Calculated properties

O vacancy with added H and F near the interface of nitrided SiO2 on the polar faces of 4H-SiC, depth 0.9 Å in the nitrided amorphous SiO2 from interface 1 with the Si-face (0001) 4H-SiC; TASK (remark: one site in one model; a metastable level in HSE06; the same calculation in HSE06 missed its lab check); Et − Ev (+2/+1), 4H-SiC 1.24 eV
C vacancy near the Al2O3/4H-SiC(0001) interface, Si-coordinated site (CN = 4) in 4H-SiC, d = 1.4 Å from interface 1, (0001) Si face in contact with Al2O3; HSE06 hybrid DFT (remark: one site in one model; a metastable level; this method missed its lab check); Et − Ev (0/-1), 4H-SiC 3.12 eV; (0/-1) level below EC of 4H-SiC 0.01 eV; defect level (0/-1) above EV of a-Al2O3 4.71 eV; trap depth below the conduction band of amorphous Al2O3, 0/-1 transition 0.73 eV; Et − Ev (-1/-2), 4H-SiC 2.72 eV; (-1/-2) level below EC of 4H-SiC 0.41 eV